Ba3Sc2Cu2O5S2 in I4/mmm, No. 139, Sc(Cu)^{0} defect, 28-atom cell, from the pure elements
functional: HSE06
remark: doubtful: it includes the strain energy of another functional's geometry
formation energy: 0.65 eV

SrSnS2(100) slab in P2_1/m, No. 11, 8.4 Å film
functional: r2SCAN+D3(BJ)-ATM
ionization potential (IP): 4.56 eV

LiAuS2(100) slab in C2/m, No. 12, 13.4 Å film
functional: GGA-PBEsol
ionization potential (IP): 5.72 eV

NbMoSe4 in R3m, neutral Nb-on-Mo antisite, 24-atom cell
functional: rVV10
density of states within about 0.4 eV of the Fermi energy: 0.596 states/eV per atom

MgTiZn6 in P4/mmm, neutral Zn-on-Mg antisite, 32-atom cell, from the pure elements
functional: HSE06
remark: doubtful: it includes the strain energy of another functional's geometry
formation energy: 0.20 eV

SrCaInN in Cmcm, (001) surface, 4.9 Å film
functional: r2SCAN+SOC
remark: doubtful
density of states within about 0.2 eV of the Fermi energy: 0.389 states/eV per atom

WSi2C3(010) slab in Imm2, No. 44, 9.6 Å film
functional: HSE06
calculated band gap: 0.00 eV

Co3Zn(11-20) slab in P-6m2, No. 187, 3.8 Å film
functional: HSE12s
calculated band gap: 0.00 eV

LaPtGa2Al in Imm2
functional: PET-OMat-S (machine-learned potential)
cell volume per atom: 20.4 Å^3/atom

cubic perovskite potassium vanadium trifluoride
functional: r²SCAN
remark: not the ground state
unit-cell parameter a: 4.127 Å
experimental value: a = 4.131 Å (cubic perovskite)

La3In5 in Cmcm, No. 63, Ge(In) defect (site 3 of 3), 1 in 20
functional: GGA-PBEsol
density of states within about 0.4 eV of the Fermi energy: 0.714 states/eV per atom

Nb8Rh in I4/mmm, (110) surface, 6.8 Å film
functional: LDA
workfunction: 4.43 eV

Ni5GeAs2(001) slab in Immm, No. 71, 16.8 Å film
functional: HSE06
workfunction: 5.16 eV

YPd2Au8, film with its surfaces parallel to the (100) planes, about 7 Å thick (on the ordered crystal's own axes), with Cu for the outermost Au
functional: HSE06
calculated band gap: 0.00 eV

InNiGe in F-43m, neutral In vacancy, 24-atom cell, from the pure elements
functional: r²SCAN
remark: doubtful
formation energy: 1.86 eV

IrRh2Co5 in I4/mmm, No. 139
functional: MACE-MPA-0 (machine-learned potential)
compression modulus: 228 GPa